Computed values

tetragonal Hf$_{2}$Nb$_{2}$CN$_{3}$ (P4/mmm), neutral Hf vacancy (next to 2 C and 4 N), 32-atom host supercell, chemical potentials taken from the elemental phases | DFT (LDA) (remark: doubtful: it includes the strain energy of another functional's geometry) | E$_{f}$: 4.22 eV